Simulation summary

## A15 Nb3Ge in Pm-3n, Bi substituting for Ge, 1 in 8
SevenNet-l3i5 (machine-learned potential) results
substitution energy E_sub: 1.56 eV

## α-TeI in P-1, sheet, 1 layer
MACE-MPA-0+D3(BJ) (machine-learned potential) results
cleaving energy: 0.30 J/m²

## TiSn3S4Te3Se in Cm
r²SCAN results
formation enthalpy: -0.52 eV atom⁻¹

## InAgTe₂ (100) surface in P4̄2₁m, film 14.7 angstroms in thickness
PBEsol results
E_vac − E_VBM: 5.13 eV

## CdHg₃Te₄ in P4̄3m, V_{Te}⁰, 32-atom host supercell, chemical potentials taken from the elemental phases
PBEsol results
remark: doubtful
E_f: 2.08 eV

## MnNiF4 in Cmmm, neutral F vacancy (next to 1 Mn and 2 Ni), 24-atom cell
PBEsol results
net magnetic moment of the simulation cell (spin only): 13 Bohr magnetons
maximum site-projected spin moment: 3.999 Bohr magnetons

## SnGe₂SiO₈ in Pmmm
PBE results
mean atomic volume: 10.1 Å³/atom

## Ge₂CO₂ in I4̄m2, two-dimensional (2D) nanosheet, 3-layer stack
PBEsol+D3(BJ) results
effective mass of electrons: 0.29 m0